First-principles data

| Crystal | Symmetry | Functional | Formation energy per atom [eV per atom] | experiment |
|---|---|---|---|---|
| gallium sesquisulfide (Ga2S3) | R-3m | HSE06+D3 | -0.69 | Ga2S3 (Cc): formation enthalpy = -122.8 kcal/mol, or -1.065 eV/atom (298 K) |
| Ni2Cu | I4/mmm | r2SCAN | 0.04 | - |
| ZrBi2 | Pnnm | r2SCAN+rVV10 | -0.39 | - |
| BaSc2S4 | Pnma | r2SCAN | -2.31 | - |
| Zr2N2Se | P63/mmc | HSE06 | -1.80 | - |
| AgRhS2 | P21/m | r2SCAN+D4 | -0.46 | - |
| Sr3Ga2O6 | P1 | r2SCAN | -2.63 | - |
| Ga3AlN4 | Pm | HSE06+D3 | -0.89 | - |
| honeycomb layered Na3Co2SbO6 | - | r2SCAN+U | -1.73 | - |
| Co2Be | I4/mmm | r2SCAN | -0.11 | - |
| Fe5CoGe6 | P2/m | r2SCAN | 0.01 | - |
| Zn2Sn2As3N | C2 | r2SCAN | -0.13 | - |